Relaxed structures from a DFT study of Zn on Si's site near the interface of amorphous SiO2 on amorphous InGaZnO4 (model 2)

They can include metastable forms and reference structures, such as a clean host or a free molecule. Learned potentials proposed many of the starting structures, and made any amorphous part.

A periodic cell (Ga20In20O150Si34Zn21, charge -2), relaxed in r2SCAN:
245
Lattice="11 0 0 0 11 0 0 0 26.7144" pbc="T T T"
In 0.101 9.053 0.065
O 7.042 1.365 0.233
O 3.697 9.098 0.212
Zn 9.058 1.17 0.373
O 7.227 3.875 0.509
O 6.702 6.914 0.707
O 7.045 9.488 1.004
O 9.849 10.536 1.039
Ga 2.662 10.534 1.111
Zn 2.798 7.59 1.215
Zn 0.068 6.175 1.332
Zn 6.111 0.14 1.359
O 10 7.826 1.394
Zn 2.343 2.609 1.641
O 1.003 4.131 1.707
O 3.985 6.218 1.74
O 1.564 9.164 1.771
O 4.301 0.062 1.871
O 9.522 2.389 1.939
O 1.69 0.867 2.112
O 9.019 5.326 2.101
In 8.717 9.133 2.34
Zn 10.652 0.695 2.425
In 7.845 3.494 2.583
In 5.769 6.643 2.588
O 1.344 6.743 2.865
O 3.429 3.329 3.007
In 2.796 5.282 3.239
O 6.571 1.976 3.308
In 10.865 3.541 3.325
O 7.485 7.651 3.442
Ga 4.507 10.212 3.527
O 6.756 5.07 3.649
Ga 1.52 8.484 3.565
O 8.926 10.79 3.575
O 3.467 8.712 3.707
O 6.324 10.214 3.738
Ga 8.66 6.071 3.783
Zn 4.783 2.397 3.974
Zn 1.925 0.837 4.184
O 0.216 1.703 4.202
Ga 7.353 0.665 4.414
O 9.247 4.166 4.426
O 4.433 6.26 4.442
O 3.826 0.628 4.5
O 0.892 9.987 4.539
O 9.819 6.992 4.828
Zn 10.124 0.192 5.093
O 1.552 4.662 5.067
Zn 6.885 8.672 5.077
Ga 5.753 5.14 5.299
Ga 3.681 7.725 5.434
O 1.748 7.757 5.511
O 8.623 1.389 5.609
O 4.587 3.635 5.588
O 5.001 9.042 5.923
Ga 2.759 3.635 6.088
In 0.258 6.239 6.062
O 6.61 6.741 6.149
O 8.197 9.62 6.146
O 6.156 0.981 6.219
O 2.423 1.81 6.352
In 9.091 3.271 6.372
O 7.075 4.232 6.38
Ga 1.065 9.457 6.39
In 4.267 0.111 6.506
O 10.993 10.988 6.86
O 3.918 6.758 7.057
Zn 7.847 0.396 7.25
Zn 6.155 2.714 7.218
O 9.55 5.265 7.245
O 2.653 9.89 7.239
Ga 7.741 5.804 7.293
Ga 0.91 1.471 7.402
O 10.888 2.987 7.469
Zn 5.549 7.785 7.457
O 10.869 8.37 7.477
Ga 9.048 8.836 7.529
O 2.817 4.122 7.868
O 8.043 2.266 8.109
O 1.054 6.105 8.181
Ga 2.946 5.945 8.342
O 8.199 7.418 8.349
O 4.401 0.609 8.587
Zn 10.96 4.524 8.654
Zn 3.319 2.496 8.813
O 8.378 10.126 8.781
O 5.401 3.061 8.974
O 1.653 1.399 9.101
O 7.154 5.267 9.051
O 5.397 8.737 9.052
In 3.511 9.706 9.142
Ga 0.632 7.821 9.199
O 2.544 7.769 9.579
Ga 8.577 2.702 9.785
O 4.116 5.738 9.816
Ga 8.693 6.173 9.785
Ga 5.624 4.649 9.887
Zn 9.827 10.584 9.998
O 0.465 9.562 10.064
O 9.925 1.513 10.206
O 9.448 4.382 10.178
O 10.32 7.046 10.237
In 7.061 8.973 10.224
In 5.263 1.343 10.393
Ga 0.668 1.998 10.5
O 3.674 2.643 10.811
O 1.022 3.811 10.842
O 3.481 10.582 11.047
O 7.326 2.158 11.089
Ga 3.657 7.091 11.117
O 7.863 7.141 11.153
O 6.087 10.622 11.3
O 8.722 9.752 11.52
Ga 2.732 3.917 11.629
O 5.88 4.742 11.73
In 1.56 10.118 11.731
Zn 10.548 4.687 11.892
O 5.262 7.847 11.871
O 0.896 1.105 12.085
O 2.945 5.688 12.231
In 9.65 7.951 12.209
O 2.686 8.274 12.306
In 7.635 0.413 12.406
Zn 6.896 3.393 12.65
In 6.67 6.423 12.733
In 4.404 9.647 12.726
O 10.748 6.302 12.861
Zn 1.441 7.039 13.156
O 0.271 9.072 13.295
O 2.622 3.397 13.407
O 6.15 1.846 13.485
O 8.069 4.74 13.505
O 10.337 3.47 13.607
O 8.963 0.757 13.846
O 8.143 7.593 13.81
O 2.405 10.522 13.796
In 0.96 2.106 13.862
In 3.464 5.071 14.238
O 5.568 10.478 14.2
O 5.285 6.193 14.406
Si 1.109 9.862 14.471
Si 9.162 4.108 14.556
Si 5.588 0.997 14.756
O 0.138 0.065 15.01
Si 9.497 0.01 15.141
O 2.159 6.485 15.067
O 4.136 1.526 15.275
Si 8.149 8.12 15.335
O 8.905 9.533 15.327
O 8.271 3.053 15.416
O 4.019 8.222 15.58
O 1.616 2.476 15.719
O 9.834 5.027 15.738
Si 5.287 7.217 15.695
O 1.427 8.908 15.732
O 6.589 8.126 15.804
O 6.582 1.165 16.045
Si 2.512 7.759 16.023
O 3.859 3.986 16.149
Si 3.133 2.42 16.153
O 9.17 0.823 16.492
Si 7.962 1.891 16.487
O 8.888 7.268 16.475
O 5.062 6.219 16.953
Si 9.373 5.853 17.059
Si 4.599 4.75 17.438
O 2.55 7.509 17.602
O 3.113 2.006 17.703
O 8.168 5.11 17.846
O 5.863 3.904 17.903
O 7.945 2.47 17.994
O 10.52 6.157 18.156
O 0.733 0.806 18.466
Si 7.368 3.878 18.52
O 3.536 4.844 18.623
Si 2.006 1.785 18.857
Si 2.573 7.909 19.172
O 9.871 9.81 19.289
O 1.365 3.157 19.4
O 2.986 9.449 19.414
Si 10.86 0.073 19.638
Si 10.84 6.55 19.709
O 1.122 7.527 19.736
O 2.92 1.058 19.985
O 3.644 7.035 19.989
O 7.395 3.94 20.124
Si 3.737 5.435 20.137
O 9.692 7.445 20.427
O 9.946 1.143 20.459
O 0.091 5.169 20.511
Si 2.587 10.574 20.527
O 5.196 5.125 20.646
Si 9.314 9.005 20.633
O 0.991 10.492 20.655
Si 1.201 4.015 20.773
O 7.726 9.04 20.986
O 2.61 4.77 21.059
Si 6.484 4.494 21.365
Si 9.42 0.587 21.909
O 9.864 9.969 21.87
O 3.268 10.382 21.943
O 7.797 0.48 22.014
O 0.903 2.991 21.967
O 7.171 5.661 22.199
O 5.973 3.256 22.271
Si 7.295 9.936 22.301
O 5.707 9.781 22.403
Si 4.441 10.556 23.023
O 10.018 1.519 23.063
O 9.412 4.699 23.127
O 4.904 1.076 23.267
Si 0.382 2.379 23.38
Si 8.248 5.728 23.445
O 8.992 7.225 23.451
Si 5.379 2.576 23.594
O 7.942 9.558 23.733
O 1.364 1.215 24.035
O 1.443 6.248 23.989
Zn 10.852 5.332 24.137
O 4.031 3.31 24.164
Si 8.996 8.52 24.419
O 3.898 9.91 24.388
O 0.422 3.485 24.52
O 6.506 2.644 24.765
O 7.465 5.54 24.831
O 10.409 9.117 24.842
O 3.623 7.292 25.008
Si 2.293 6.382 25.302
Si 4.205 8.726 25.447
O 5.817 8.631 25.492
Si 1.269 1.196 25.657
Si 3.523 3.473 25.689
O 2.853 4.912 25.904
O 8.311 8.066 25.853
O 2.432 2.315 26.232
O 1.653 10.745 26.242
O 10.861 1.691 26.314
O 10.307 5.349 26.306
Si 6.394 2.775 26.382
O 1.483 7.108 26.548
Zn 10.975 3.61 26.554
Si 6.904 8.31 26.613
O 4.794 3.072 26.66
In 8.308 5.671 26.704

A periodic cell (Ga20In20O150Si34Zn21, charge -2), relaxed in r2SCAN:
245
Lattice="11 0 0 0 11 0 0 0 26.7144" pbc="T T T"
In 0.098 9.081 0.066
O 7.008 1.339 0.198
O 3.703 9.14 0.196
Zn 9.009 1.109 0.298
Zn 10.703 3.454 0.392
O 7.234 3.844 0.536
O 6.712 6.88 0.711
O 7.027 9.451 0.971
O 9.834 10.546 1.048
Zn 5.998 0.046 1.138
Ga 2.629 10.569 1.103
Zn 2.815 7.634 1.204
Zn 0.072 6.195 1.355
O 10.009 7.848 1.406
Zn 2.37 2.613 1.655
O 4.009 6.274 1.739
O 9.579 2.441 1.819
O 1.579 9.174 1.783
O 4.283 0.084 1.864
O 1.018 4.122 1.894
O 1.674 0.887 2.138
O 9.001 5.362 2.121
In 8.706 9.162 2.33
Zn 10.62 0.772 2.42
In 7.935 3.508 2.62
In 5.798 6.655 2.6
O 1.349 6.747 2.905
O 3.468 3.353 3.009
In 2.833 5.307 3.206
O 6.624 2.057 3.383
O 7.493 7.689 3.451
Ga 4.525 10.241 3.522
Ga 1.536 8.49 3.573
O 8.934 10.832 3.564
In 0.078 3.624 3.663
O 6.789 5.104 3.687
O 3.478 8.742 3.736
Ga 8.646 6.099 3.798
O 6.331 10.229 3.776
Zn 4.813 2.419 3.983
Zn 1.922 0.786 4.179
O 0.213 1.669 4.246
Ga 7.364 0.687 4.413
O 9.26 4.142 4.45
O 4.437 6.268 4.448
O 3.833 0.649 4.502
O 0.892 9.974 4.559
O 9.81 6.981 4.864
Zn 10.108 0.155 5.12
O 1.528 4.629 5.092
Zn 6.885 8.696 5.096
Ga 5.761 5.155 5.317
Ga 3.692 7.734 5.449
O 1.759 7.752 5.539
O 8.627 1.376 5.644
O 4.591 3.65 5.606
O 5.009 9.043 5.957
Ga 2.778 3.623 6.117
In 0.236 6.292 6.14
O 8.232 9.621 6.148
O 6.618 6.75 6.168
O 6.153 0.988 6.25
O 2.434 1.803 6.378
In 9.067 3.263 6.411
O 7.072 4.238 6.408
Ga 1.079 9.452 6.409
In 4.267 0.117 6.514
O 10.998 10.97 6.885
O 3.928 6.742 7.063
Zn 6.147 2.716 7.238
Zn 7.838 0.392 7.267
O 9.55 5.262 7.282
Ga 7.742 5.81 7.316
O 2.662 9.89 7.254
Ga 0.91 1.461 7.415
O 10.894 2.983 7.468
Zn 5.55 7.781 7.478
O 10.875 8.35 7.488
Ga 9.053 8.837 7.547
O 2.817 4.121 7.889
O 8.04 2.266 8.135
O 1.06 6.095 8.212
Ga 2.956 5.946 8.36
O 8.206 7.422 8.373
O 4.406 0.607 8.604
Zn 10.976 4.5 8.681
Zn 3.321 2.486 8.832
O 8.379 10.125 8.794
O 5.401 3.061 8.995
O 1.653 1.394 9.113
O 7.161 5.269 9.072
O 5.4 8.725 9.075
Ga 0.643 7.817 9.227
In 3.521 9.705 9.157
O 2.554 7.763 9.587
Ga 8.583 2.696 9.809
O 4.128 5.736 9.83
Ga 8.705 6.165 9.803
Ga 5.633 4.647 9.907
Zn 9.83 10.577 10.014
O 0.474 9.561 10.072
O 9.933 1.506 10.218
O 9.455 4.374 10.198
In 7.068 8.959 10.243
O 10.328 7.043 10.256
In 5.271 1.338 10.409
Ga 0.675 1.988 10.518
O 3.673 2.628 10.828
O 1.027 3.804 10.846
O 7.332 2.148 11.106
Ga 3.67 7.084 11.132
O 3.486 10.574 11.062
O 7.873 7.129 11.173
O 6.094 10.613 11.309
O 8.73 9.739 11.532
Ga 2.737 3.91 11.64
O 5.885 4.732 11.749
In 1.566 10.108 11.746
Zn 10.555 4.674 11.912
O 5.274 7.839 11.886
O 0.904 1.094 12.101
O 2.956 5.679 12.242
In 9.657 7.94 12.232
O 2.693 8.263 12.313
In 7.639 0.399 12.423
Zn 6.905 3.383 12.666
In 4.41 9.637 12.739
In 6.679 6.412 12.751
O 10.759 6.29 12.876
Zn 1.453 7.026 13.17
O 0.283 9.062 13.307
O 2.621 3.392 13.416
O 6.17 1.83 13.495
O 8.077 4.726 13.521
O 10.342 3.453 13.615
O 8.156 7.576 13.828
O 2.421 10.505 13.808
O 8.977 0.728 13.857
In 0.966 2.094 13.879
O 5.587 10.463 14.205
In 3.476 5.058 14.251
O 5.293 6.186 14.417
Si 1.124 9.848 14.486
Si 9.169 4.089 14.569
Si 5.603 0.981 14.764
O 0.154 0.053 15.023
O 2.171 6.474 15.075
Si 9.513 10.987 15.154
O 4.147 1.516 15.258
O 8.933 9.506 15.344
O 8.282 3.028 15.425
Si 8.164 8.1 15.355
O 4.03 8.209 15.602
O 1.632 2.471 15.729
O 9.845 5.005 15.748
Si 5.3 7.206 15.711
O 1.439 8.893 15.745
O 6.603 8.118 15.817
Si 2.523 7.742 16.04
O 6.59 1.147 16.057
Si 3.152 2.405 16.152
O 3.878 3.97 16.155
O 9.18 0.798 16.503
Si 7.974 1.867 16.498
O 8.894 7.24 16.494
O 5.086 6.202 16.964
Si 9.39 5.826 17.075
Si 4.625 4.731 17.444
O 2.555 7.48 17.616
O 3.143 1.961 17.691
O 5.888 3.88 17.897
O 8.191 5.082 17.868
O 7.963 2.442 18.005
O 10.547 6.126 18.16
O 0.749 0.773 18.449
Si 7.385 3.849 18.533
O 3.57 4.823 18.633
Si 2.02 1.757 18.835
Si 2.578 7.884 19.185
O 1.394 3.15 19.34
O 9.896 9.757 19.27
O 2.991 9.425 19.416
Si 10.87 0.034 19.616
Si 10.856 6.509 19.72
O 1.13 7.497 19.753
O 2.927 1.04 19.974
O 3.651 7.013 20.003
O 7.399 3.9 20.134
Si 3.763 5.414 20.148
O 9.934 1.095 20.421
O 9.695 7.398 20.421
O 0.114 5.123 20.511
Si 2.593 10.558 20.523
Si 9.323 8.962 20.616
O 0.998 10.474 20.647
Si 1.232 3.966 20.742
O 5.23 5.141 20.66
O 7.733 9.01 20.965
O 2.636 4.726 21.053
Si 6.504 4.475 21.378
Si 9.438 0.546 21.885
O 0.952 2.875 21.877
O 9.873 9.925 21.851
O 3.279 10.376 21.937
O 7.816 0.446 22.011
O 7.236 5.613 22.209
O 5.951 3.252 22.276
Si 7.306 9.904 22.284
O 5.716 9.775 22.385
O 10.064 1.471 23.023
Si 4.454 10.552 23.012
O 9.432 4.611 23.237
O 4.916 1.068 23.273
Si 0.465 2.289 23.318
Si 8.294 5.683 23.474
O 9.027 7.181 23.452
Si 5.362 2.577 23.604
O 7.942 9.504 23.716
O 1.392 1.091 24.009
O 1.352 6.205 24.065
O 4.006 3.294 24.174
Zn 10.863 5.114 24.352
Si 9.011 8.481 24.405
O 3.917 9.904 24.377
O 0.603 3.354 24.469
O 6.491 2.669 24.771
O 7.469 5.544 24.848
O 10.404 9.114 24.846
O 3.555 7.303 25.015
Si 2.25 6.362 25.337
Si 4.188 8.717 25.434
O 5.799 8.566 25.482
Si 1.228 1.245 25.626
Si 3.493 3.467 25.698
O 8.318 8.033 25.844
O 2.869 4.92 25.943
O 10.797 1.692 26.269
O 2.421 2.305 26.262
O 1.603 10.789 26.267
Si 6.377 2.78 26.39
O 10.319 5.181 26.416
O 1.46 7.092 26.604
Si 6.903 8.256 26.588
O 4.779 3.07 26.667
In 8.316 5.637 26.711

A periodic cell (Ga20In20O150Si34Zn21, charge -1, net moment 1 μB), relaxed in r2SCAN:
245
Lattice="11 0 0 0 11 0 0 0 26.7144" pbc="T T T"
In 8.286 5.659 0.041
In 0.101 9.08 0.085
O 7.02 1.33 0.248
O 3.647 9.118 0.189
Zn 9.011 1.101 0.297
Zn 10.646 3.477 0.45
O 7.224 3.85 0.554
O 6.688 6.901 0.723
O 7.056 9.478 0.971
O 9.856 10.554 1.045
Ga 2.632 10.566 1.118
Zn 2.798 7.633 1.252
Zn 6.092 0.101 1.374
Zn 0.059 6.184 1.391
O 9.988 7.832 1.381
Zn 2.331 2.632 1.669
O 4.008 6.265 1.739
O 9.555 2.425 1.797
O 1.555 9.182 1.792
O 4.28 0.053 1.877
O 0.967 4.139 1.891
O 1.666 0.895 2.127
O 9.02 5.359 2.108
In 8.718 9.161 2.34
Zn 10.61 0.78 2.442
In 7.935 3.497 2.634
In 5.788 6.663 2.616
O 1.364 6.755 2.893
O 3.439 3.359 3.011
In 2.85 5.322 3.237
O 6.604 2.03 3.346
O 7.5 7.689 3.45
Ga 4.504 10.223 3.545
Ga 1.515 8.492 3.594
O 8.928 10.84 3.559
In 0.107 3.653 3.717
O 6.798 5.105 3.68
O 3.46 8.725 3.727
O 6.329 10.25 3.709
Ga 8.649 6.091 3.797
Zn 4.796 2.419 3.973
Zn 1.918 0.8 4.191
O 0.206 1.681 4.236
Ga 7.347 0.694 4.438
O 9.251 4.142 4.436
O 3.829 0.649 4.505
O 4.45 6.278 4.451
O 0.883 9.988 4.563
O 9.854 6.979 4.807
Zn 10.099 0.156 5.127
O 1.545 4.649 5.091
Zn 6.896 8.701 5.089
Ga 5.77 5.158 5.32
Ga 3.688 7.746 5.453
O 1.753 7.763 5.535
O 8.63 1.393 5.636
O 4.593 3.656 5.585
O 5.021 9.061 5.914
Ga 2.788 3.631 6.122
O 8.243 9.63 6.134
O 6.165 0.988 6.225
In 0.222 6.325 6.166
O 6.626 6.756 6.16
O 2.423 1.814 6.355
In 9.069 3.277 6.417
O 7.071 4.242 6.408
Ga 1.077 9.47 6.418
In 4.268 0.134 6.519
O 0 10.987 6.889
O 3.933 6.763 7.058
Zn 6.159 2.715 7.246
O 2.675 9.887 7.243
Zn 7.854 0.405 7.275
O 9.548 5.279 7.266
Ga 7.737 5.818 7.324
Ga 0.911 1.48 7.416
O 10.905 3.01 7.449
Zn 5.56 7.8 7.464
O 10.871 8.357 7.481
Ga 9.047 8.849 7.553
O 2.831 4.139 7.885
O 8.045 2.275 8.131
O 1.061 6.105 8.211
Ga 2.962 5.968 8.361
O 8.202 7.43 8.37
O 4.409 0.621 8.595
Zn 10.985 4.508 8.694
Zn 3.328 2.511 8.843
O 8.38 10.137 8.789
O 5.404 3.067 8.992
O 1.663 1.416 9.105
O 7.167 5.27 9.072
O 5.409 8.755 9.051
Ga 0.646 7.829 9.232
In 3.523 9.716 9.157
O 2.559 7.769 9.576
Ga 8.586 2.702 9.811
O 4.14 5.753 9.821
Ga 8.707 6.174 9.807
Ga 5.636 4.652 9.908
Zn 9.831 10.582 10.018
O 0.485 9.576 10.061
O 9.942 1.513 10.2
O 9.462 4.382 10.19
O 10.327 7.058 10.252
In 7.058 8.96 10.253
In 5.269 1.342 10.413
Ga 0.681 1.994 10.517
O 3.682 2.644 10.831
O 1.03 3.814 10.835
O 7.335 2.153 11.1
Ga 3.677 7.09 11.13
O 3.489 10.589 11.057
O 7.874 7.133 11.175
O 6.095 10.619 11.307
O 8.731 9.742 11.527
Ga 2.734 3.918 11.645
O 5.885 4.739 11.748
In 1.569 10.116 11.746
Zn 10.56 4.678 11.912
O 5.284 7.853 11.871
O 0.907 1.102 12.099
O 2.962 5.687 12.238
In 9.656 7.946 12.238
O 2.7 8.271 12.302
In 7.641 0.403 12.423
Zn 6.903 3.387 12.663
In 4.411 9.645 12.736
In 6.679 6.417 12.754
O 10.764 6.296 12.87
Zn 1.454 7.039 13.166
O 0.292 9.063 13.307
O 2.61 3.405 13.42
O 6.179 1.829 13.488
O 8.072 4.728 13.521
O 10.337 3.453 13.604
O 8.156 7.578 13.83
O 2.429 10.505 13.806
O 8.981 0.725 13.855
In 0.96 2.099 13.881
O 5.591 10.465 14.202
In 3.472 5.07 14.251
O 5.288 6.202 14.417
Si 1.131 9.852 14.486
Si 9.167 4.088 14.562
Si 5.607 0.983 14.757
O 0.161 0.061 15.016
O 2.169 6.487 15.073
O 4.153 1.53 15.242
Si 9.52 10.984 15.15
O 8.95 9.499 15.344
O 8.288 3.027 15.426
Si 8.166 8.101 15.357
O 4.029 8.221 15.615
O 1.633 2.473 15.731
O 9.849 5.005 15.738
Si 5.3 7.219 15.712
O 6.604 8.129 15.817
O 1.441 8.905 15.754
Si 2.521 7.75 16.043
O 6.592 1.146 16.053
Si 3.157 2.409 16.141
O 3.874 3.978 16.157
O 9.184 0.792 16.501
Si 7.978 1.86 16.493
O 8.885 7.234 16.499
O 5.086 6.211 16.965
Si 9.4 5.824 17.065
Si 4.637 4.735 17.436
O 2.547 7.475 17.62
O 3.156 1.949 17.677
O 5.907 3.886 17.874
O 8.224 5.072 17.887
O 7.969 2.43 18.003
O 10.572 6.129 18.137
O 0.746 0.773 18.436
Si 7.396 3.84 18.519
O 3.608 4.811 18.651
Si 2.024 1.754 18.809
Si 2.579 7.881 19.187
O 9.909 9.741 19.24
O 1.397 3.154 19.302
O 2.983 9.424 19.421
Si 10.867 0.029 19.594
Si 10.86 6.504 19.697
O 1.135 7.487 19.77
O 2.919 1.047 19.966
O 3.656 7.013 20.007
O 7.378 3.882 20.126
Si 3.77 5.416 20.159
O 9.904 1.068 20.403
O 9.687 7.379 20.401
O 0.098 5.115 20.5
Si 2.586 10.566 20.517
Si 9.317 8.945 20.571
O 0.99 10.491 20.647
Si 1.229 3.966 20.698
O 5.219 5.151 20.736
O 7.723 8.993 20.912
O 2.623 4.726 21.044
Si 6.506 4.447 21.378
O 0.923 2.869 21.831
O 9.864 9.888 21.824
Si 9.422 0.501 21.862
O 3.272 10.393 21.935
O 7.807 0.397 22.035
O 7.308 5.566 22.197
O 5.99 3.238 22.311
Si 7.294 9.847 22.255
O 5.705 9.733 22.38
O 10.061 1.431 22.999
Si 4.455 10.535 23.005
O 4.945 1.043 23.273
Si 0.431 2.283 23.256
O 9.42 4.527 23.275
Si 8.267 5.637 23.514
O 9.126 7.058 23.547
Si 5.388 2.545 23.626
O 7.941 9.367 23.657
O 1.397 1.189 24.03
O 1.344 6.126 24.121
O 4.029 3.265 24.193
O 0.528 3.422 24.372
Zn 10.813 5.153 24.359
Si 9.021 8.426 24.423
O 3.899 9.895 24.367
O 6.506 2.633 24.804
O 7.451 5.471 24.869
O 10.4 9.082 24.86
O 3.526 7.304 24.99
Si 2.273 6.339 25.391
Si 4.165 8.718 25.437
O 5.774 8.568 25.499
Si 1.228 1.244 25.655
Si 3.523 3.444 25.718
O 8.286 7.999 25.84
O 2.898 4.902 25.95
O 10.788 1.748 26.213
O 2.397 2.329 26.26
O 1.594 10.791 26.267
Si 6.388 2.755 26.424
O 10.277 5.179 26.352
O 1.457 7.055 26.627
Si 6.886 8.283 26.606
O 4.785 3.036 26.694

A periodic cell (Ga20In20O150Si34Zn21), relaxed in r2SCAN:
245
Lattice="11 0 0 0 11 0 0 0 26.7144" pbc="T T T"
O 4.815 2.892 0.046
In 0.071 9.108 0.04
In 8.137 5.651 0.118
O 3.509 9.17 0.069
Zn 9.01 1.157 0.343
O 7.047 1.265 0.296
O 7.227 3.787 0.586
Zn 10.53 3.581 0.669
O 6.572 6.949 0.727
O 7.135 9.496 0.957
Ga 2.584 10.63 1.034
O 9.89 10.599 1.012
Zn 2.728 7.655 1.169
O 9.942 7.875 1.327
Zn 6.13 0.086 1.504
Zn 10.932 6.224 1.538
Zn 2.281 2.69 1.749
O 1.513 9.222 1.707
O 4.249 0.024 1.819
O 3.946 6.35 1.772
O 9.505 2.432 1.897
O 0.906 4.201 2.007
O 1.639 0.926 2.111
O 8.941 5.402 2.142
In 8.728 9.187 2.359
Zn 10.594 0.793 2.481
In 7.888 3.514 2.714
In 5.719 6.734 2.659
O 1.308 6.825 2.869
O 3.419 3.437 3.033
In 2.791 5.39 3.256
O 6.55 2.054 3.367
O 7.458 7.733 3.458
Ga 4.441 10.259 3.514
Ga 1.486 8.551 3.559
O 6.282 10.309 3.635
O 8.899 10.871 3.552
O 6.744 5.151 3.702
O 3.407 8.764 3.72
In 0.082 3.679 3.846
Ga 8.566 6.118 3.85
Zn 4.753 2.47 3.996
Zn 1.892 0.823 4.209
O 0.187 1.693 4.258
O 3.802 0.688 4.488
Ga 7.294 0.724 4.466
O 9.193 4.177 4.469
O 4.405 6.322 4.467
O 0.841 10.023 4.532
O 9.83 7.004 4.783
Zn 10.049 0.175 5.145
O 1.526 4.707 5.12
Zn 6.862 8.735 5.094
Ga 5.718 5.199 5.349
O 1.71 7.8 5.521
Ga 3.64 7.794 5.463
O 8.6 1.431 5.633
O 4.56 3.689 5.613
O 5 9.098 5.884
O 8.222 9.664 6.119
O 6.142 1.006 6.209
Ga 2.758 3.671 6.15
In 0.17 6.385 6.194
O 6.601 6.79 6.162
O 2.394 1.848 6.342
O 7.029 4.276 6.421
Ga 1.046 9.494 6.402
In 4.238 0.164 6.509
In 9.022 3.308 6.456
O 10.983 0.011 6.879
O 3.905 6.797 7.052
Zn 6.12 2.741 7.249
O 2.657 9.898 7.214
Zn 7.829 0.437 7.29
O 9.513 5.316 7.274
Ga 7.701 5.849 7.341
Ga 0.886 1.509 7.412
O 10.888 3.046 7.431
Zn 5.529 7.835 7.46
O 10.834 8.382 7.467
Ga 9.008 8.878 7.554
O 2.796 4.174 7.91
O 8.014 2.298 8.137
O 1.034 6.136 8.21
Ga 2.939 6.013 8.37
O 8.163 7.463 8.38
O 4.383 0.646 8.578
Zn 10.992 4.522 8.711
O 8.354 10.168 8.782
Zn 3.307 2.54 8.856
O 5.377 3.085 8.996
O 5.385 8.794 9.038
O 1.644 1.44 9.094
O 7.154 5.283 9.082
In 3.491 9.742 9.145
Ga 0.625 7.857 9.229
O 2.542 7.786 9.559
Ga 8.571 2.719 9.817
O 4.144 5.789 9.807
Ga 8.697 6.187 9.81
Ga 5.62 4.668 9.914
O 0.481 9.607 10.039
Zn 9.811 10.592 10.014
O 9.929 1.526 10.184
O 9.452 4.395 10.186
O 10.305 7.089 10.244
In 7.028 8.957 10.26
In 5.243 1.347 10.412
Ga 0.665 2.005 10.517
O 3.663 2.656 10.838
O 1.016 3.829 10.817
O 3.473 10.614 11.043
O 7.319 2.16 11.092
Ga 3.678 7.109 11.123
O 7.862 7.135 11.181
O 6.077 10.629 11.301
O 8.715 9.744 11.513
Ga 2.714 3.934 11.644
In 1.555 10.131 11.74
O 5.866 4.75 11.754
Zn 10.545 4.675 11.917
O 5.285 7.871 11.86
O 0.893 1.114 12.096
O 2.958 5.704 12.223
In 9.641 7.953 12.243
O 2.694 8.289 12.281
In 7.629 0.408 12.412
Zn 6.885 3.392 12.655
In 4.397 9.663 12.724
In 6.67 6.421 12.759
O 10.755 6.301 12.853
Zn 1.446 7.05 13.14
O 0.292 9.07 13.299
O 2.587 3.431 13.419
O 6.196 1.825 13.481
O 8.053 4.707 13.54
O 10.318 3.424 13.579
O 8.156 7.561 13.836
O 2.424 10.518 13.799
O 8.943 0.653 13.879
In 0.96 2.098 13.889
In 3.469 5.093 14.239
O 5.558 10.475 14.199
O 5.283 6.224 14.421
Si 1.131 9.86 14.482
Si 9.16 4.055 14.556
Si 5.604 0.992 14.748
O 0.161 0.07 15.011
O 2.157 6.506 15.039
O 4.163 1.595 15.207
Si 9.523 10.931 15.163
O 8.322 2.987 15.45
Si 8.166 8.07 15.369
O 9.034 9.418 15.381
O 4.015 8.246 15.598
O 1.637 2.501 15.735
O 9.867 4.982 15.707
Si 5.296 7.261 15.704
O 6.597 8.177 15.795
O 1.434 8.917 15.756
O 6.582 1.127 16.05
Si 2.513 7.755 16.02
Si 3.167 2.451 16.125
O 3.854 4.034 16.177
O 9.168 0.723 16.517
Si 7.98 1.809 16.495
O 8.791 7.146 16.524
Si 9.45 5.78 17.049
O 5.086 6.269 16.973
Si 4.716 4.763 17.409
O 3.193 1.956 17.65
O 2.551 7.432 17.591
O 6.045 3.928 17.654
O 7.975 2.352 18.02
O 8.406 4.979 17.998
O 10.687 6.157 18.029
O 0.746 0.842 18.419
Si 7.434 3.791 18.48
Si 2.058 1.786 18.776
O 3.858 4.756 18.754
Si 2.609 7.882 19.141
O 9.979 9.719 19.119
O 1.476 3.207 19.267
O 2.976 9.442 19.33
Si 10.88 0.032 19.535
Si 10.914 6.51 19.599
O 1.173 7.502 19.759
O 2.939 1.066 19.933
O 3.711 7.046 19.965
O 7.226 3.809 20.076
Si 3.884 5.467 20.218
O 9.682 7.334 20.261
O 9.829 0.975 20.371
O 0.132 5.138 20.434
Si 9.331 8.899 20.397
Si 2.606 10.574 20.442
Si 1.295 4.032 20.645
O 1.006 10.528 20.607
O 7.723 8.973 20.691
O 2.677 4.78 21.034
O 5.284 5.306 20.972
Si 6.515 4.373 21.413
O 9.891 9.751 21.709
Si 9.41 0.334 21.816
O 0.919 2.952 21.785
O 3.343 10.361 21.828
O 7.836 0.157 22.169
O 7.591 5.248 22.249
Si 7.316 9.592 22.158
O 5.949 3.188 22.341
O 5.734 9.558 22.376
O 10.06 1.297 22.926
Si 4.505 10.455 22.922
Si 0.162 2.453 23.103
O 5.035 0.944 23.208
O 8.015 8.756 23.363
O 10.414 3.898 23.568
Si 5.394 2.442 23.652
Si 8.195 5.269 23.742
O 9.322 6.511 23.844
O 1.249 1.858 24.132
O 9.03 3.819 24.062
O 1.625 5.801 24.084
O 4.031 3.11 24.264
O 3.853 9.875 24.265
Si 9.043 8.083 24.402
O 6.514 2.539 24.831
Zn 10.949 5.598 24.785
O 10.407 8.787 24.803
O 3.683 7.295 24.932
O 7.198 5.383 24.951
Si 2.483 6.274 25.338
Si 4.168 8.764 25.382
O 5.783 8.751 25.523
Si 1.134 1.502 25.718
Si 3.611 3.425 25.794
O 8.212 7.873 25.799
O 3.208 4.948 26.023
O 10.681 2.012 26.2
O 1.507 10.996 26.171
O 2.325 2.514 26.362
Si 6.413 2.667 26.459
O 10.176 5.247 26.483
O 1.52 6.999 26.47
Si 6.865 8.316 26.61
